Bi atom occupying an W site in amorphous WN, unweighted average over sites | RPBE on r²SCAN geometries (remark: not checked against measurements; a learned potential made the glass; some hops differ from the host atom's; only 2 sites gave a value; sites were chosen for an easy hop of the host's atom) | binding energy to a neighboring W vacancy (positive = attractive): 0.87 eV
thermal ALD of Mo on Mo(110) using MoO2F2 and (CH3)3CNH2, doses: 10 Pa for 2 s then 100 Pa for 10 s, with 5 s purges | a mean-field microkinetic model on optB88-vdW//rev-vdW-DF2 (worse than guessing on published processes) (remark: this model missed its lab check; saturation is unsure, as dense layers rebuild the surface; no growth of Mo, with solid MoO2 favoured; that may be false, as this functional puts deposition too far uphill) | net per-cycle Mo growth at 300 °C: 0.00 atoms/nm² | net per-cycle Mo growth at 400 °C: 0.00 atoms/nm²
(Zn, Ti)-codoped w-AlN with Zn on 16.7% and Ti on 16.7% of cation sites, no applied stress, one quasirandom Al32Zn8Ti8N48 supercell, single-domain homogeneous reversal by way of the h-BN-type structure | r²SCAN+rVV10 (remark: not checked against measurements) | energy barrier for polarization reversal: 153.7 meV per formula unit | energy of the switched state relative to the initial state, with the dopant sites unchanged: -2.4 meV per formula unit | spontaneous polarization P_s (half the switched charge along c): 128.8 μC/cm²
isolated system of one neutral germanium atom and one neutral xenon atom, b = 0 trajectory on the lowest electronic state found, as a function of relative translational energy | scalar-relativistic Hartree-Fock (remark: not checked against measurements) | r_min(E = 1 eV): 2.550 Å | r_min(E = 3 eV): 2.209 Å | r_min(E = 10 eV): 1.847 Å | r_min(E = 30 eV): 1.525 Å | r_min(E = 100 eV): 1.183 Å | r_min(E = 300 eV): 0.914 Å
the reaction Rh(acac)3* → Rh(acac)2* + acac* on Rh(111) precovered with 3.8 NH per nm², 1.57 nm² cell, acac: acetylacetonate | optB88-vdW//rev-vdW-DF2 (remark: the same calculation in rev-vdW-DF2 missed its lab check on clean surfaces' barriers; any barrier to entering the layer is left out; only an estimate, as no saddle converged) | energy of the activated complex relative to the reactant in the gas phase: -0.31 eV
clean Pd(111), Si atom (in C3H9Si; bonded to 3 C, and to Pd of the surface) of the adsorbed product of the step SiMe3(NMe2) → SiMe3* + NMe2*, adsorption density 0.95 nm⁻² | r²SCAN ΔSCF on r²SCAN+rVV10 geometries (remark: not checked against measurements; the product may have lower forms) | core-level Si 2p3/2 binding-energy shift (relative to Si bonded to N and 3 C in gaseous SiMe3(NMe2), after adding the adsorbate-free surface's work function): -1.32 eV | initial-state part of the Si 2p3/2 shift (relative to Si bonded to N and 3 C in gaseous SiMe3(NMe2), after adding the adsorbate-free surface's work function): 1.34 eV | final-state (screening) part of the Si 2p3/2 shift (relative to Si bonded to N and 3 C in gaseous SiMe3(NMe2), after adding the adsorbate-free surface's work function): -2.66 eV
C adatom overlayer on Ni/Si-terminated NiSi(111), surface cell area 1.16 nm² | rev-vdW-DF2 (remark: the surface itself rearranges; at best metastable in rev-vdW-DF2; lies above a mixture of thinner and denser layers in rev-vdW-DF2) | WF at 12.1 per nm²: 4.83 eV | mean Bader charge per adsorbate at 12.1 per nm²: -2.12 e
gaseous WO2(NEtMe)2, name: bis(ethylmethylamido)dioxotungsten | ωB97X-D3(BJ) | net Hirshfeld charge on the W atom: 0.78 e | Hirshfeld charge on each O atom: -0.39 e | Hirshfeld charge on each ethylmethylamido ligand: -0.01 e
BN (F-43m, cubic), (111) CTB, rotation twin, 2% biaxial tensile strain in the plane | HSE06 on r²SCAN geometries | fault-induced potential step ΔV (electron potential energy), crossing towards the cation face: 0.056 eV
ZrO2 (P4_2/nmc, tetragonal), tetragonal structure, in shear on (010) along [001], other stresses relaxed | DFT-PBEsol | τ_true(γ = 1.4%): 0.43 GPa | τ_true(γ = 2.4%): 0.71 GPa | τ_true(γ = 3%): 0.85 GPa | τ_true(γ = 3.5%): 0.91 GPa | τ_true(γ = 4.4%): 1.03 GPa | τ_true(γ = 5.2%): 1.05 GPa
gaseous SiF2I2, name: difluorodiiodosilane | CCSD(T)//ωB97X-D3(BJ) (remark: not checked against measurements) | AEA: 1.29 eV | negative-ion vertical detachment energy: 2.61 eV
outward diffusion of H at the Si-terminated NiSi2(111) surface, 2.0 H atoms/nm², from its most stable site 2.58 to 5.16 Å deep to that up to 2.58 Å deep, no tunneling | r²SCAN+rVV10 + harmonic transition-state theory on rescaled rev-vdW-DF2 geometries and vibrations (remark: not checked against measurements) | log₁₀ k (T = 200 °C, k in s⁻¹): 10.9 | log₁₀ k (T = 300 °C, k in s⁻¹): 11.4 | log₁₀ k (T = 400 °C, k in s⁻¹): 11.7